Calculated properties

| formula | symmetry | case | theory | remark | result |
|---|---|---|---|---|---|
| SrZrN2 | R-3m | +2.4% biaxial strain in the (0001) plane | WC | - | computed electronic band gap 0.36 eV |
| Ge1 K6 Pb1 Se6 | Cm | - | DFT (r2SCAN) | - | εs 10.5 |
| Ba2AlTaO6 | Fm-3m | +1% uniaxial strain along [001] | DFT (r2SCAN) | - | crystal density 7.550 g/cc; nearest-neighbor distance averaged over all atoms 2.146 Å; smallest first-neighbour distance of tantalum 2.012 Å; longest Ta bond length in the first coordination shell 2.020 Å; average transverse strain -0.318 % |
| VPd7 | I4/mmm | +2% uniaxial strain along [110], other dimensions held | hybrid DFT (HSE06) | - | minimum optical phonon frequency ω_min at the Γ point (imaginary modes negative) 48.31 cm-1 |
| La3 Sn2 Zn2 | Immm | - | MS2 | doubtful: it includes the strain energy of another functional's geometry | ΔHf -0.68 eV/atom |
| BaIn2Ga2 | I4/mmm | +1.2% biaxial strain in the (110) plane | PET-MAD-S 1.6 (machine-learned potential) | without LO-TO splitting | ω_max(Γ) 194 cm-1 |
| Au1 Cu1 Sb2 Se4 | I-4 | - | r²SCAN+D3(BJ) | - | me* 0.63 m₀ |
| Au2 Si3 Sr2 Zn3 | C2 | - | HSE12+SOC | - | computed electronic band gap 0.00 eV |
| Cd2 Mg1 Se3 | Cmc21 | +1% biaxial strain in the (001) plane | PET-OMAD-S (machine-learned potential) | - | minimum optical phonon frequency ω_min at the Γ point (imaginary modes negative) 34.24 cm-1 |
| SrGa4O7 | C2/c | - | DFT-LDA | - | computed electronic band gap 2.51 eV |
| Cs2 Pb1 Se4 Zn2 | C2/m | - | DFT (PBEsol) | - | direction-averaged hole mass mh (harmonic mean) 1.012 m₀; GH 16.05 GPa; Hill Young's modulus EH 40.24 GPa; νH 0.253; longitudinal wave velocity of the polycrystalline aggregate 2.916 km s⁻¹ |
| Ge1 K2 Mg1 Se4 | I-42m | - | DFT (PBEsol) | - | average volume per atom 26.2 Å3/atom |
| Be1 Cd1 S4 Zn2 | R3m | - | PET-OMat-S (machine-learned potential) | - | minimum optical phonon frequency ω_min at the Γ point (imaginary modes negative) 42.70 cm-1; κl,avg (300 K) 5.589 W/(m K); lattice thermal conductivity perpendicular to the c axis at 300 K 6.459 W/(m K); phonon thermal conductivity along the c-axis at 300 K 3.850 W/(m K); orientation-averaged phonon thermal conductivity at 300 K for isotopically pure material 5.795 W/(m K) |
| BeCa2O3 | Imm2 | - | DFT (PBEsol) | without LO-TO splitting | ω_max(Γ) 606 cm-1 |
| Mo1 Nb2 V1 | Fm-3m | - | hybrid DFT (HSE06) | - | ΔHf -0.03 eV/atom |
| Bi1 Ru1 Ta1 | F-43m | - | PET-MAD-S 1.6+D3(BJ) (machine-learned potential) | without LO-TO splitting | ω_max(Γ) 221 cm-1 |